With LAK on r2SCAN geometries, we obtain for an O atom (bonded to 1 In, 1 Ga and 2 Zn; 2.43 Å from the defect) at interstitial H (charge -1; as H on metal; nearest metals Zn at 1.7 Å, In at 1.9 Å, Zn at 2.6 Å, Zn at 3.4 Å and Ga at 3.4 Å) in amorphous InGaZnO4 (remark: such values missed their lab check; a learned potential made the glass; usually not the lowest form at this charge) an electric quadrupole coupling constant C_Q of the O-17 nucleus of -1.95 MHz.
With r²SCAN, we obtain for a defect pair of a H interstitial and a F atom occupying an O lattice site in monoclinic HZO (Pc, no. 7) (polar orthorhombic phase, Hf and Zr in alternate (001) planes, charge -2, at a 3-fold site of O, C1 symmetry, atom: the defect's F, with 1 Hf, 1 H, 2 Zr and 4 O as neighbours) a largest wavenumber from the one-atom partial Hessian (rest of the lattice frozen) of 420 cm-1, an Einstein wavenumber along the intermediate principal axis (all other atoms fixed) of 352 cm-1 and a lowest principal Einstein frequency of the atom with the rest of the lattice held fixed of 268 cm-1.
Calculations on an oxygen–aluminum divacancy in alpha-aluminum oxide (R-3c, no. 167) (ground-state configuration in each charge state) with HSE06 (remark: the supercell may bias an open shell's anisotropy; not checked against measurements) yield a slope of the defect formation energy versus biaxial strain in the (001) plane (tensile positive) for charge state 0 of -78 meV/%, a strain derivative of the defect formation energy for uniaxial stress along [100] (tensile strain positive), charge state 0, minimum over defect orientations of -76 meV/% and a maximum ∂E_form/∂ε over orientations, uniaxial tension along [100] with lateral relaxation, charge state 0 of 17 meV/%.
Calculations on PCl3 on hydroxylated monoclinic HfO2(-111) with 2.3 terminal and 2.3 bridging OH per nm² (coverage 0.76 per nm², reacted: split into PCl2 (on Hf and O) and Cl (on Hf), 1 P-Cl bond opened) with HSE06-D3//r2SCAN+rVV10 (remark: not checked against measurements; other products may be lower) yield an adsorption energy with surface reaction, referenced to the gas-phase molecule (exothermic negative) of -2.85 eV.
With r2SCAN+rVV10, we obtain for an O atom (in C7H12NOZr; bonded to H and Zr, and to Zr of the surface) of the adsorbed product of the step O-Zr(C5H5)(NMe2)2* + H2O → O-Zr(C5H5)(NMe2)(OH)* + HNMe2 (earlier: ZrCp(NMe2)3 binds at O-H and loses NMe2 as HNMe2) on hydroxylated m-ZrO2(-111) at a bridging OH coverage of 4.5 nm⁻² (surface concentration Γ = 0.75 nm⁻²) (remark: the product may have lower forms) a bond length d(O-H) of 0.96 angstrom, a bond length d(O-Zr) of 2.13 angstrom, an oxygen–zirconium bond distance to the surface of 2.19 angstrom and a height z (z = 0 at the top heavy atom of the adsorbate-free surface) of 0.8 angstrom.
Calculations on a surface Rh atom (bonded to 9 Rh, and to C and Si of the adsorbate; 0.3 Å above the adsorbate-free surface's top heavy atom) beside reacted SiMe3Cl (split into C2H6Si (on Rh), CH3 (on Rh) and Cl (on Rh)) on pristine Rh(111) (surface concentration Γ = 1.01 nm⁻²) with PBEsol ΔSCF on r2SCAN+rVV10 geometries (remark: its lab check passed, but had no case like this; other products may be lower) yield a Rh 3d5/2 BE (vs. EF, one-point calibration to experiment) of 307.21 eV and a ΔBE(Rh 3d5/2) vs. the substrate peak of 0.00 eV.
Calculations on the band of the bend of OH bonded to Si (mixed with the Si-O stretch of OH bonded to Si; motion of the slab's own bonds; 4 modes per cell) at the reacting site before the step O-H* + SiMe2(NMe2)2 → O-SiMe2(NMe2)* + HNMe2 on (101) surface of α-cristobalite SiO2 with 4.9 Q³ silanols/nm² (lateral cell size 1.6 nm²) with PBEsol (remark: not checked against measurements; rough, from few k-points) yield an IR intensity per cell summed over both in-plane directions of 310 km/mol.
With r²SCAN, we obtain for an In atom (bonded to 5 O; 2.60 Å from the defect) at interstitial H (charge +1; as a hydroxyl; nearest metals Zn at 2.3 Å, Zn at 2.5 Å, In at 2.6 Å, Zn at 2.9 Å and In at 2.9 Å) in amorphous In-Zn oxide (In:Zn = 1:1) (remark: not checked against measurements; a learned potential made the glass; without the cell's charged background, about 0.2 eV higher per unit of positive charge; with the core hole its sign may differ) a ΔEB(In 1s, initial state) with respect to the pristine-film In average of 0.37 eV and an In 1s binding energy shift in the initial-state approximation, relative to the same atom without the defect of -0.01 eV.
Calculations on an N atom (bonded to 2 C and Al; accepting an H bond from N; one of 3 alike) of intact adsorbed Al(NMe2)3 on β-Si3N4(0001) surface with 6.0 NH2 and 6.0 NH groups per nm² (surface concentration Γ = 0.67 nm⁻²) with PBEsol ΔSCF on r2SCAN+rVV10 geometries (remark: its lab check passed, but had no case like this) yield a N 1s core-level binding energy (CLBE, from the surface's pre-adsorption vacuum level, aligned to one measured peak) of 401.38 eV and a ΔBE(N 1s) vs. the substrate peak of 0.83 eV.
With r2SCAN (VASP), we obtain for N on As's site at the extrinsic stacking fault on (111) in GaAs (F-43m) (charge 0) (remark: not checked against measurements) a segregation energy at the site closest to the fault plane (negative = bound) of 0.020 eV, a segregation energy at the lowest-energy site near the fault (negative = bound) of 0.011 eV and a change in the fault energy per 1% of sites (of the As sites, estimated for a dilute random solution) of -0.7 mJ/m².
Calculations on gaseous Co(O)H (name: hydridooxocobalt) with ωB97M-V//ωB97X-D3(BJ) yield an energy of the optimised, rearranged cation relative to the vertically ionised molecule of -4.75 eV and a negative-ion energy change on relaxing from the neutral's geometry of -0.03 eV.
Calculations on the reaction Ru(CH3NC(CH3)NCH2)(Me-amd)(CO)2* → Ru(Me-amd)(CO)2* + CH3NC(CH3)NCH2* on Ru(10-15) (Me-amd: N,N'-dimethylacetamidinate) with harmonic transition-state theory on r2SCAN+rVV10//rev-vdW-DF2 (remark: the same calculation in rev-vdW-DF2 missed its lab check on barriers; further bonds break past the saddle) yield a log10 of the forward rate constant in s⁻¹ at 200 °C of 8.1, a log10 of the forward rate constant in s⁻¹ at 300 °C of 8.9, a log10 of the forward rate constant in s⁻¹ at 400 °C of 9.4 and a log10 of the reverse reaction rate per site in s⁻¹ at unit coverages and 300 °C of -6.1.